| Crystal | Space group | System | Method | Remark | Result |
|---|---|---|---|---|---|
| dicobalt germanide | - | film with its surfaces parallel to the (100) planes, about 7 Å thick, with Pt for the outermost Co | HISS | - | mean density of states in a window of roughly ±0.2 eV centred on E_F 0.204 states/eV per atom; spin polarisation in the vicinity of the Fermi level 44.90 %; largest local magnetic moment (spin contribution) 1.967 μB |
| Ge2ZnO2BrCl | P-1, no. 2 | - | r2SCAN+rVV10 | - | energy relative to the composition-weighted average of Ge2ZnO2Cl2 and Ge2ZnO2Br2 in their C2/m forms 1.242 meV/atom |
| Sc7Ge2Te2 | Imm2 | - | PET-OMat-S (machine-learned potential) | - | isotropic shear modulus μ (Hill approximation) 37.28 GPa; VRH-averaged elastic modulus E 95.26 GPa; Hill-averaged Poisson ratio 0.277; isotropic aggregate V_P 5.035 km/s; speed of sound (shear waves, polycrystal) 2.794 km/s; elastic Debye temperature θ_D 327.7 K |
| MoPt2 | Immm, no. 71 | - | PBEsol+DMFT | - | largest screened d-shell local moment in the paramagnetic phase 0.134 μB; maximum instantaneous local moment of a d shell 1.786 μB; quasiparticle mass enhancement 1.077 |
| ordered CaZn2In0.5Ga1.5 | P-4m2, no. 115 | neutral Zn vacancy (site 3 of 3), 30-atom cell | SG4 | - | mean density of states in a window of roughly ±0.4 eV centred on E_F 0.372 states/eV per atom |
| Tl2SiSe3 | P-1, no. 2 | neutral Se vacancy (site 1 of 3), 36-atom cell, from the pure elements | LDA | doubtful: it includes the strain energy of another functional's geometry | defect formation energy 2.01 eV |
| ordered Mg0.75Cd0.25Te | P-4m2, no. 115 | substitutional Sb on the Te site (next to 2 Cd and 2 Mg), 1 in 16 | r²SCAN | - | a 4.556 Å; lattice constant c 13.16 Å; average distance from the dopant site to its 4 nearest neighbors 2.807 Å; relative variation of the volume per atom -0.015 % |
| HfCoSi2(100) | Cmcm, no. 63 | 9.3 Å film | PET-OMat-S (machine-learned potential) | - | γ_surf 1.74 J/m2 |
| HfCoSi(001) | Pnma, no. 62 | 7.0 Å film | r2SCAN+rVV10+SOC | - | mean density of states in a window of roughly ±0.2 eV centred on E_F 0.898 states/eV per atom |
| Pt2BiSe3 | R-3m | Pb substituting for Bi, 1 in 4 | HSE06+D3(BJ) | - | ΔE_sub -0.36 eV |
| Sn2SiGe2 | Cm | P substituting for Ge (next to 1 Ge, 1 Si and 2 Sn), 12.5% P | r2SCAN+rVV10 | - | mean density of states in a window of roughly ±0.4 eV centred on E_F 0.235 states/eV per atom |
| CaIn3Bi2 | C2/c | (001) surface, 8.9 Å film | PBEsol | doubtful: the cells may differ in a second way, such as a distortion that only some of them made, so their differences needn't come from the stated change | workfunction 3.92 eV |
| NbV5Ni2 | P-4m2, no. 115 | - | SevenNet-0 (machine-learned potential) | - | V/N 13.5 Å3/atom |
| Nb6WMo5 | Immm | (001) surface, 6.8 Å film | PBEsol | - | mean density of states in a window of roughly ±0.2 eV centred on E_F 1.181 states/eV per atom |
| TaNb2Se6H3 | Cm, no. 8 | - | HSE06+D3 | - | V/N 16.7 Å3/atom |
| L12 TaRh3(111) | Pm-3m, no. 221 | 8.9 Å film | r²SCAN | - | average nearest-neighbor distance 2.599 Å; distance between the top and bottom atomic planes of the slab 6.619 Å; minimum nearest-neighbour distance 2.593 Å |
| Nb2Fe | I4/mmm, no. 139 | neutral Nb vacancy, 27-atom cell | HISS | - | mean density of states in a window of roughly ±0.4 eV centred on E_F 0.517 states/eV per atom; spin polarisation in the vicinity of the Fermi level 5.87 %; total spin magnetic moment of the cell 8.24 μB; largest local magnetic moment (spin contribution) 2.778 μB |
| NiCO5 | P1, no. 1 | - | HSE06 | doubtful: the run may have ended in a false, metastable or unconverged electronic or spin state | theoretical energy band gap 2.54 eV |
| ordered In0.25Ga0.75As0.25Sb0.75 | Pmm2, no. 25 | - | r²SCAN | - | a 4.325 Å; unit-cell parameter b 4.327 Å; lattice constant c 12.30 Å; ρ_calc 5.514 g/cm³; average nearest-neighbor distance 2.625 Å; average bond length from Sb to its 4 closest atoms 2.695 Å |
| Pb3CdS2Se2 | R-3m | (11-20) surface, 10.4 Å film | HSE06 | - | γ_surf 0.31 J/m2 |
| InGa4AlSb6 | Cm, no. 8 | neutral Sb vacancy (site 4 of 4), 36-atom cell | PBEsol | - | theoretical HOMO-LUMO gap 0.000 eV |
| ordered Ba0.5Sr1.5Zn4AlSn3 | Fmm2, no. 42 | - | PBEsol | - | ΔH_f -0.37 eV per atom |
| Ti16Cu2Ag9 | C2/m, no. 12 | close pair | r2SCAN+D3(BJ)+SOC | - | mean density of states in a window of roughly ±0.4 eV centred on E_F 0.760 states/eV per atom; pair interaction energy (negative = attractive) 0.030 eV |
| ordered Sr0.25Ca0.75Cu | P3m1, no. 156 | substitutional Ta on the Ca site (site 3 of 3), 1 in 12 | r²SCAN | doubtful | ΔE_sub 2.91 eV |